Simulation summary

crystal; symmetry; functional; bulk modulus K [GPa]; expt.
CsCl-type TlBr; Pm-3m; PET-MAD-S 1.6 (machine-learned potential); 20; bulk modulus = 22.25 GPa (CsCl type, single crystal, 298 K, adiabatic, ultrasonic pulse)